First-principles data

| Formula | Symmetry | Case | Theory | Result | expt. |
|---|---|---|---|---|---|
| akimotoite (MgSiO3) | - | +3% biaxial strain in the (11-20) plane | r²SCAN | onset of strong absorption (10 per μm) 7.446 eV; reflectance at 589 nm 7.006 %; refractive index at 589 nm 1.720; extinction coefficient at 589 nm 0.000; refractive index at 193 nm 1.946; extinction coefficient at 193 nm 0.002 | unstrained MgSiO3 (clinoenstatite): refractive index = 1.654 (at 589 nm, single listed index) |
| KLiCdS2 | C2/m | - | GGA-PBEsol | transverse speed of sound in a polycrystal 1.657 km/s; elastic Debye temperature 192.5 K | - |
| Fe2Ni3Ge | P-3m1 | - | GGA-PBEsol | density of states within about 0.4 eV of the Fermi level 0.852 states/eV per atom; spin polarisation near the Fermi level -38.87 %; largest spin moment on one atom 2.661 μB | - |
| Ba2IrO6 | Fm-3m | - | r2SCAN+SOC | volume 15.2 Å³ per atom | - |
| Pd5Pt | P-62m | - | rVV10 | density of states within about 0.2 eV of the Fermi level 2.238 states/eV per atom | - |
| Ba2ZrS2Te2 | I4/mmm | -3% uniaxial strain along [001] | GGA-PBEsol | energy relative to the unstrained cell 7.740 meV/atom; uniaxial stress, positive in tension -2.780 GPa | - |
| Nb5Au2 | I4/mmm | - | r²SCAN | lattice constant a 3.373 Å; lattice constant c 21.96 Å; density 11.41 g/cm³; mean distance to the nearest neighbour 2.842 Å | - |
| ScTiFe2C | P4/mmm | - | PET-OMat-S (machine-learned potential) | bulk modulus 142 GPa | - |
| ZrNbSi2 | P-6m2 | at 5 GPa | DFT-LDA | density of states within about 0.2 eV of the Fermi level 0.464 states/eV per atom; mean Fermi velocity 5.525 10⁵ m/s | - |
| Mo4TiSe8Te2 | P3m1 | - | rev-vdW-DF2 | formation energy -0.51 eV per atom | - |
| CuCoS2 | P63/mmc | - | GGA-PBEsol | formation energy -0.36 eV per atom | - |
| CeAg3Bi2 | P-3m1 | - | r²SCAN | volume 24.8 Å³ per atom | - |